When the reaction Mo(CH2CHCH2)Cp(CO)2* + O* → Mo(CH2CCH2)Cp(CO)2* + OH* on Mo(321) precovered with 10.8 O per nm² (1.67 nm² cell) is calculated with harmonic transition-state theory on rev-vdW-DF2 (remark: this method missed its lab check on clean surfaces' barriers; an adsorbed state may be short-lived; it may split as it lands; the barrier may be far too high, as the path may not begin at the reactant's lowest pose; may be too fast, as any rise to the separated fragments isn't counted), the log10 of the forward rate constant in s⁻¹ (200 °C, per site at unit coverages) is -16.0, the log10 of the forward rate constant in s⁻¹ (300 °C, per site at unit coverages) is -11.5 and the log10 of the forward rate constant in s⁻¹ (400 °C, per site at unit coverages) is -8.4.
When the reaction SiHCl3* → SiHCl2* + Cl* on Si-terminated PtSi(011) (axes b < a < c) precovered with 6.3 Cl per nm² (1.58 nm² cell) is calculated with harmonic transition-state theory on r2SCAN+rVV10//rev-vdW-DF2 (remark: the same calculation in rev-vdW-DF2 missed its lab check on clean surfaces' barriers; the barrier may be too high, as the path starts above the reactants' lowest state; the surface itself rearranges), the log10 of the forward rate constant in s⁻¹ (200 °C) is -14.5, the log10 of the forward rate constant in s⁻¹ (300 °C) is -9.9, the log10 of the forward rate constant in s⁻¹ (400 °C) is -6.7 and the log10 of the reaction probability per collision from the gas (300 °C, if the layer doesn't block it) is -23.3.
We ran harmonic transition-state theory on rev-vdW-DF2 on the surface reaction HCHO_ads → HCO_ads + H_ads on Ru(0001) with 5.9 × 10¹⁴ cm⁻² of preadsorbed C2H5 (1.02 nm² cell) (remark: this method missed its lab check on clean surfaces' barriers) and found that its log10 of the forward rate constant in s⁻¹ (200 °C) is 12.6, its log10 of the forward rate constant in s⁻¹ (300 °C) is 12.8 and its log10 of the forward rate constant in s⁻¹ (400 °C) is 12.9.
When the reaction Rh(MeCp)(chd)* + O* → Rh(chd)* + cyclo[C(CH3)(O)CHCHCHCH]* on Rh(211) precovered with 7.9 O per nm² (1.78 nm² cell, chd: 1,3-cyclohexadiene) is calculated with harmonic transition-state theory on RPBE//rev-vdW-DF2 (remark: the layer rearranges into a higher form than its reference, and a lower one may exist; an adsorbate's ring lies on the surface, and has nearly left its metal; the barrier may be too high, as the path starts above the reactants' lowest state; the barrier may be too low, as DFT didn't follow the whole path; DFT didn't follow the whole path; may be too fast, as any rise to the separated fragments isn't counted), the log10 of the forward rate constant in s⁻¹ (200 °C, per site at unit coverages) is -11.9, the log10 of the forward rate constant in s⁻¹ (300 °C, per site at unit coverages) is -7.6 and the log10 of the forward rate constant in s⁻¹ (400 °C, per site at unit coverages) is -4.7.
When the dissociation of adsorbed SiH3CH3 into adsorbed SiH2CH3 and H on CO-precovered Co/Si-terminated CoSi(100) (3.4 CO/nm²) (1.17 nm² cell) is calculated with harmonic transition-state theory on rev-vdW-DF2 (remark: this method missed its lab check on clean surfaces' barriers), the log10 of the forward rate constant in s⁻¹ (200 °C) is 11.4, the log10 of the forward rate constant in s⁻¹ (300 °C) is 11.8, the log10 of the forward rate constant in s⁻¹ (400 °C) is 12.0, the log10 of the backward rate constant in s⁻¹ (300 °C, per site at unit coverages) is 9.7 and the log10 of the reaction probability per collision from the gas (300 °C, if the layer doesn't block it) is 0.0.
We ran harmonic transition-state theory on r2SCAN+rVV10//rev-vdW-DF2 on H2O(ads) → OH(ads) + H(ads) on Ir(111) at a Cl precoverage of 7.8 nm⁻² (1.03 nm² cell) (remark: the same calculation in rev-vdW-DF2 missed its lab check on clean surfaces' barriers; the layer rearranges into a higher form than its reference, and a lower one may exist; the search may have missed a lower arrangement of the layer) and found that its log10 of the forward rate constant in s⁻¹ (200 °C) is -3.0, its log10 of the forward rate constant in s⁻¹ (300 °C) is -0.2, its log10 of the forward rate constant in s⁻¹ (400 °C) is 1.8, its log10 of the backward rate constant in s⁻¹ (300 °C, per site at unit coverages) is 10.0 and its log10 of the reaction probability per collision from the gas (300 °C, if the layer doesn't block it) is -8.3.
We ran harmonic transition-state theory on rev-vdW-DF2 on the Ru(PF3)_ads → Ru_ads + PF3_ads step on the Al/Ru-terminated RuAl(110) surface (remark: this method missed its lab check on barriers) and found that its log10 of the forward rate constant in s⁻¹ (200 °C) is 9.1, its log10 of the forward rate constant in s⁻¹ (300 °C) is 9.6, its log10 of the forward rate constant in s⁻¹ (400 °C) is 10.0 and its log10 of the backward rate constant in s⁻¹ (300 °C, per site at unit coverages) is 4.7.
When the reaction CH3CHNCH3* → CH3CNCH3* + H* on Ni/Si-terminated NiSi(010) (axes b < a < c) is calculated with harmonic transition-state theory on RPBE//rev-vdW-DF2, the log10 of the forward rate constant in s⁻¹ (200 °C) is 7.7, the log10 of the forward rate constant in s⁻¹ (300 °C) is 8.8, the log10 of the forward rate constant in s⁻¹ (400 °C) is 9.5, the log10 of the backward rate constant in s⁻¹ (300 °C, per site at unit coverages) is 6.4 and the log10 of the reaction probability per collision from the gas (300 °C) is -1.2.